DFT results

r²SCAN gives Mg14CrSn (space group Amm2) an electric field gradient (EFG) Vzz at chromium nuclei of 0.52 ×10²¹ V/m², an asymmetry parameter of the electric field gradient at Cr of 0.63, a Cr quadrupolar coupling magnitude of 1.90 MHz, a highest-frequency Cr NQR line of 1.01 MHz, an electric field gradient (EFG) Vzz at tin nuclei of 3.78 ×10²¹ V/m² and an asymmetry parameter of the electric field gradient at Sn of 0.29. r2SCAN+SOC predicts that C4H5N3 (space group C2/c) has a valence-band spin-splitting energy of 0.00 meV, a valence-band spin-splitting strength αv of 0.00 eV Å, a conduction-band spin splitting Δc of 0.00 meV and a conduction-band spin-splitting coefficient α of 0.00 eV Å.